B2 Cd1 Ir5 Mg1 Ni1 [P2/m] by DFT (r2SCAN) => adsorption energy of H2O less that of NH3 by r2SCAN 0.48 eV